Calculated properties

| crystal | system | functional | remark | result |
|---|---|---|---|---|
| As vacancy near the heterointerface of In₀.₅Ga₀.₅P grown pseudomorphically on GaAs(001) | 7.7 Å deep in GaAs, measured from interface 1, 4-fold coordinated by Ga | HISS | one site in one model; the same calculation in HSE06 missed its lab check | Fermi level position above the GaAs VBM where the stable charge state changes between +3 and +1 0.17 eV; Fermi level position above the GaAs VBM where the stable charge state changes between +1 and -1 0.97 eV |
| V_As with 2 H added near the interface of Al₂O₃ on Ga-terminated GaAs(001) | 1.7 Å deep in GaAs, from interface 1 at its cation-terminated top (001) face bordering Al₂O₃ | DFT (r2SCAN) | one site in one model; a metastable level in HSE06; the passivant doesn't stay bonded at the defect; the defect moves or rebonds away from this site; includes a wider rearrangement of the stack; its depth differs with its charge; the same calculation in HSE06 missed its lab check | Fermi level position above the GaAs VBM where the stable charge state changes between +3 and +2 0.17 eV |
| O vacancy close to the GaAs(110)/HfO₂ interface | interface 1 (upper GaAs(110) against HfO₂) + 4.2 Å into a-HfO₂, site with 4 bonded Hf | TASK | one site in one model; a metastable level in HSE06; includes a wider rearrangement of the stack; not converged with the cell's size; the same calculation in HSE06 missed its lab check | Fermi level position above the GaAs VBM where the stable charge state changes between +1 and 0 0.19 eV |
| H interstitial near the interface of fully strained Al₀.₂₅Ga₀.₇₅As on GaAs(001) | 2.8 Å into the Al0.25Ga0.75As from interface 1, bonded to 1 As + 1 Ga at charge +1, bonded to 1 Al at charge -1 | HISS | one site in one model; its depth differs with its charge; the same calculation in HSE06 missed its lab check | Fermi level position above the GaAs VBM where the stable charge state changes between +1 and -1 0.88 eV |